First-principles data

| Formula | Space group | System | Theory | Result |
|---|---|---|---|---|
| CsScS2 | P63/mmc | at 2 GPa | HSE | dilatation ΔV/V -3.677 % |
| Mn2Hf2CSi2 | I4/mmm | spins ferromagnetic | HISS | theoretical VBM–CBM gap 0.00 eV |
| intermetallic MgPdAu6 | I4/mmm | -1.6% equibiaxial strain in (001) | r²SCAN | (001) out-of-plane strain 2.643 % |
| intermetallic RuFe3Cd4 | P4/mmm | - | GGA-PBEsol | ΔH_f 0.45 eV/atom |